Simulation summary

neutral complex [Au(OH)3(H2O)] in water, singlet square-planar complex by B3LYP-D4/C-PCM with 12 explicit outer waters → average Au–O(hydroxide) bond length 1.992 Å, average Au–O_w bond distance 2.053 Å, average number of hydrogen bonds donated to outer-sphere water molecules 4.7, average number of hydrogen bonds accepted from outer-sphere water molecules 5.3